Simulation summary

low-density amorphous InGaZnO4 (4.75 g/cm³), O atom (of a hydroxyl; neighbours Ga at 1.92 Å (which has 4 O), In at 2.21 Å (5 O); H at 0.992 Å; 0.99 Å from the defect) at interstitial H (charge -1; as a hydroxyl; nearest metals Ga at 2.5 Å, Zn at 2.7 Å, In at 2.8 Å, In at 3.1 Å and In at 3.1 Å) by LAK ΔSCF on r2SCAN geometries (remark: a learned potential made the glass; metals trap two of the electrons, and in HSE06 such forms are almost never as stable as charge +1; includes a lasting rearrangement of the glass; without the cell's charged background, about 0.2 eV higher per unit of positive charge) → O 1s XPS binding energy shift vs. the mean over O atoms in the defect-free film 1.53 eV
α-quartz SiO2 (P3221), Sn on Si's site next to a vacancy of O, charge 0, atom: O with 1 Si at 1.60 Å and 1 Sn at 1.97 Å, 2.0 Å from the defect by PBEsol ΔSCF on r2SCAN geometries (remark: such values missed their lab check) → ΔBE(O 1s) vs. defect-free bulk -1.24 eV